GaAl₃PAs₃ (P3m1) | r²SCAN | volume 22.2 Å³/atom